Relaxed structures from a DFT study of these cases:
- solid Ga(C9H16NO2)3 (C9H16NO2 has SMILES CCOCCN=C(C)C=C(C)[O-]); molecular crystal
- gaseous Ga(C9H16NO2)3 (C9H16NO2 has SMILES CCOCCN=C(C)C=C(C)[O-])

They can include metastable forms, forms that only their symmetry keeps from distorting, and reference structures, such as a clean host or a free molecule. Many lattices were held, and may come from another functional.

The crystal (Ga(C9H16NO2)3), relaxed in rev-vdW-DF2 with the lattice free:
{"group": "P2_1/c", "cell": {"a": 18.376, "b": 8.537, "c": 22.337, "beta": 122.24}, "sites": [["C", "4e", 0.0149, 0.2043, 0.543], ["C", "4e", 0.0665, 0.062, 0.8463], ["C", "4e", 0.0755, 0.7149, 0.9721], ["C", "4e", 0.0912, 0.6348, 0.9242], ["C", "4e", 0.1179, 0.6501, 0.5805], ["C", "4e", 0.1351, 0.722, 0.1345], ["C", "4e", 0.1351, 0.6815, 0.2407], ["C", "4e", 0.1351, 0.0543, 0.924], ["C", "4e", 0.1394, 0.1688, 0.9701], ["C", "4e", 0.1442, 0.2059, 0.2312], ["C", "4e", 0.1717, 0.6014, 0.9351], ["C", "4e", 0.1778, 0.004, 0.3839], ["C", "4e", 0.2068, 0.187, 0.0425], ["C", "4e", 0.2175, 0.1509, 0.5733], ["C", "4e", 0.2253, 0.6146, 0.2883], ["C", "4e", 0.231, 0.1316, 0.2574], ["C", "4e", 0.3163, 0.0602, 0.21], ["C", "4e", 0.3329, 0.101, 0.1518], ["C", "4e", 0.3584, 0.1125, 0.9816], ["C", "4e", 0.3694, 0.5645, 0.4889], ["C", "4e", 0.388, 0.7114, 0.1764], ["C", "4e", 0.4063, 0.6181, 0.2403], ["C", "4e", 0.4302, 0.1488, 0.5363], ["C", "4e", 0.447, 0.6673, 0.6079], ["C", "4e", 0.4545, 0.7427, 0.6681], ["C", "4e", 0.4692, 0.1387, 0.8882], ["C", "4e", 0.4824, 0.5858, 0.9074], ["Ga", "4e", 0.2528, 0.6518, 0.5394], ["H", "4e", 0.0146, 0.1437, 0.8353], ["H", "4e", 0.0162, 0.1467, 0.4994], ["H", "4e", 0.0353, 0.5843, 0.8772], ["H", "4e", 0.0393, 0.5561, 0.328], ["H", "4e", 0.0437, 0.1787, 0.0496], ["H", "4e", 0.0511, 0.6074, 0.556], ["H", "4e", 0.0565, 0.1373, 0.5915], ["H", "4e", 0.0874, 0.6256, 0.1095], ["H", "4e", 0.0877, 0.5856, 0.213], ["H", "4e", 0.0931, 0.2354, 0.4466], ["H", "4e", 0.094, 0.1453, 0.1833], ["H", "4e", 0.0954, 0.0972, 0.816], ["H", "4e", 0.114, 0.0307, 0.3372], ["H", "4e", 0.1157, 0.7461, 0.2727], ["H", "4e", 0.1277, 0.1988, 0.2717], ["H", "4e", 0.1451, 0.1698, 0.7185], ["H", "4e", 0.1607, 0.5504, 0.6087], ["H", "4e", 0.1623, 0.0769, 0.5373], ["H", "4e", 0.1998, 0.673, 0.155], ["H", "4e", 0.2094, 0.115, 0.4105], ["H", "4e", 0.2179, 0.5524, 0.867], ["H", "4e", 0.2254, 0.1541, 0.6256], ["H", "4e", 0.2265, 0.5392, 0.3289], ["H", "4e", 0.2275, 0.0034, 0.2627], ["H", "4e", 0.2458, 0.5438, 0.2586], ["H", "4e", 0.2724, 0.7097, 0.3156], ["H", "4e", 0.2745, 0.0926, 0.5789], ["H", "4e", 0.2817, 0.1795, 0.3096], ["H", "4e", 0.2941, 0.5625, 0.7044], ["H", "4e", 0.3068, 0.1509, 0.9896], ["H", "4e", 0.313, 0.6177, 0.4425], ["H", "4e", 0.3399, 0.1477, 0.9272], ["H", "4e", 0.3544, 0.2241, 0.1581], ["H", "4e", 0.3749, 0.5024, 0.2229], ["H", "4e", 0.3775, 0.0712, 0.2622], ["H", "4e", 0.3777, 0.6768, 0.2669], ["H", "4e", 0.381, 0.121, 0.549], ["H", "4e", 0.387, 0.0276, 0.1605], ["H", "4e", 0.4078, 0.0955, 0.4838], ["H", "4e", 0.4141, 0.1733, 0.8361], ["H", "4e", 0.4266, 0.5978, 0.4879], ["H", "4e", 0.4335, 0.6145, 0.9201], ["H", "4e", 0.4622, 0.6369, 0.8555], ["H", "4e", 0.4631, 0.0139, 0.8973], ["H", "4e", 0.4664, 0.2052, 0.9292], ["H", "4e", 0.4754, 0.6006, 0.2784], ["H", "4e", 0.4805, 0.2278, 0.2889], ["H", "4e", 0.4853, 0.0421, 0.4034], ["N", "4e", 0.1359, 0.7072, 0.5279], ["N", "4e", 0.2599, 0.071, 0.0799], ["N", "4e", 0.3727, 0.6255, 0.5517], ["O", "4e", 0.1281, 0.7082, 0.6895], ["O", "4e", 0.1896, 0.5597, 0.4418], ["O", "4e", 0.2447, 0.6492, 0.9883], ["O", "4e", 0.2528, 0.1637, 0.2058], ["O", "4e", 0.307, 0.7424, 0.1325], ["O", "4e", 0.4379, 0.1852, 0.0327]]}

A free molecule (27 C, 1 Ga, 48 H, 3 N and 6 O atoms), relaxed in rev-vdW-DF2:
85
pbc="F F F"
H 1.529 -1.432 -4.035
H 2.966 3.928 1.574
H -2.596 2.167 2.307
H 3.623 -2.107 -1.417
H 2.844 -2.894 -2.827
H 2.233 -3.177 -1.166
H 2.656 4.683 -1.715
H 4.106 3.668 -1.699
H 3.832 4.844 -0.371
H -1.94 4.396 2.333
H -1.558 5.008 0.69
H -0.237 4.628 1.805
H -1.099 0.536 -4.996
H 0.353 -0.384 -5.485
H 0.44 1.38 -5.297
H 2.707 3.153 3.594
H 1.224 2.214 3.918
H 2.787 1.389 3.793
H -3.78 0.338 2.256
H -3.105 -1.207 1.64
H -4.083 -0.16 0.582
H -5.564 -1.043 -3.406
H -3.849 -1.547 -3.405
H -4.491 -0.568 -4.751
H 3.864 -3.187 1.402
H 2.622 -4.412 1.782
H 4.257 -4.543 2.482
H -1.042 -2.899 3.954
H -0.924 -4.679 3.947
H -2.45 -3.891 3.464
H -4.224 0.375 -1.82
H -4.869 1.361 -3.163
H 2.67 -3.713 4.21
H 3.87 -2.448 3.82
H 0.233 -3.653 1.964
H -1.13 -4.707 1.451
H -2.484 1.842 -1.46
H -2.933 2.934 -2.812
H 2.496 -1.358 1.302
H 3.132 -0.518 2.752
H -1.15 -3.308 -0.623
H 0.158 -2.313 0.102
H -0.791 2.48 -3.944
H -0.55 3.117 -2.303
H 0.182 -0.691 1.88
H 0.756 0.185 3.304
H -1.187 -1.135 -1.634
H -2.657 -1.345 -0.669
O -2.841 0.898 -3.28
O 1.917 -2.161 3.163
O -1.478 -2.658 1.334
O 1.48 -0.673 -0.803
O 2.069 2.146 -1.085
O -0.383 2.781 -0.09
C 1.23 -0.841 -3.17
C 2.487 3.091 1.066
C -1.933 1.895 1.486
C 1.739 -1.237 -1.943
C 2.58 3.059 -0.326
C -1.165 2.916 0.932
C 0.377 0.272 -3.432
C 1.959 2.062 1.888
C -2.091 0.586 0.946
N -0.054 1.099 -2.498
N 1.3 1.017 1.408
N -1.248 0.071 0.064
C 2.661 -2.426 -1.851
C 3.346 4.134 -1.054
C -1.245 4.315 1.487
C -0.008 0.46 -4.886
C 2.187 2.212 3.379
C -3.329 -0.162 1.39
C -4.541 -0.731 -3.664
C 3.464 -3.835 2.196
C -1.354 -3.811 3.424
C -4.17 0.534 -2.918
C 3.019 -3.035 3.415
C -0.867 -3.773 1.991
C -2.358 2.022 -2.543
C 2.249 -1.046 2.332
C -0.938 -2.436 0.033
C -0.889 2.241 -2.876
C 1.033 -0.122 2.281
C -1.566 -1.198 -0.599
Ga 0.517 1.029 -0.504

A free molecule (27 C, 1 Ga, 48 H, 3 N and 6 O atoms), relaxed in rev-vdW-DF2:
85
pbc="F F F"
H -0.373 3.486 2.878
H -0.266 -4.339 2.202
H -1.226 -2.213 -3.211
H 2.772 2.642 1.794
H 2.505 1.694 3.266
H 1.908 3.382 3.179
H -2.667 -2.556 3.8
H -1.232 -2.228 4.783
H -1.49 -3.873 4.112
H -2.455 -3.954 -2.289
H -3.599 -3.394 -1.026
H -2.1 -4.201 -0.545
H -3.459 3.421 1.4
H -2.441 4.021 2.74
H -3.523 2.635 2.997
H 1.139 -5.124 0.752
H 1.341 -4.283 -0.808
H 2.563 -4.085 0.471
H -0.514 -0.609 -4.502
H 0.518 0.721 -3.883
H -1.244 0.934 -4.023
H -3.49 4.592 -3.472
H -2.337 4.493 -2.11
H -4.047 4.897 -1.804
H 4.48 -3.132 3.519
H 2.785 -3.64 3.266
H 3.187 -2.505 4.581
H 3.901 -0.221 -3.503
H 5.245 0.948 -3.618
H 3.772 1.183 -4.597
H -3.013 2.193 -2.886
H -4.728 2.592 -2.585
H 2.158 -1.307 2.614
H 3.832 -0.755 2.921
H 3.921 1.32 -1.513
H 3.797 2.734 -2.6
H -3.024 0.49 -1.327
H -4.736 0.759 -0.861
H 4.114 -1.011 -0.416
H 3.068 -0.102 0.728
H 1.617 3.218 -1.47
H 1.908 1.739 -0.491
H -4.079 1.281 1.449
H -3.496 -0.321 0.949
H 1.772 -0.713 -1.226
H 2.279 -2.407 -1.142
H -0.481 2.385 -0.628
H -0.454 2.245 -2.393
O -3.525 2.463 -0.89
O 3.607 -2.032 1.291
O 2.123 1.498 -2.543
O 0.901 0.841 1.328
O -0.888 -1.084 2.45
O -1.946 -1.603 -0.028
C -0.431 2.579 2.279
C -0.184 -3.296 1.897
C -1.183 -1.64 -2.284
C 0.764 1.92 2.04
C -0.854 -2.358 2.68
C -1.839 -2.181 -1.18
C -1.735 2.189 1.85
C 0.71 -3.013 0.829
C -0.646 -0.325 -2.373
N -1.978 1.099 1.148
N 0.877 -1.794 0.334
N -0.389 0.417 -1.306
C 2.054 2.456 2.609
C -1.598 -2.798 3.915
C -2.536 -3.513 -1.287
C -2.854 3.122 2.267
C 1.486 -4.195 0.282
C -0.447 0.21 -3.775
C -3.372 4.286 -2.421
C 3.433 -2.797 3.548
C 4.15 0.844 -3.621
C -3.69 2.813 -2.261
C 3.215 -1.626 2.613
C 3.541 1.659 -2.499
C -3.688 1.064 -0.655
C 3.256 -1.09 0.276
C 1.471 2.117 -1.432
C -3.36 0.761 0.801
C 2.02 -1.529 -0.529
C -0.026 1.828 -1.465
Ga -0.546 -0.322 0.64
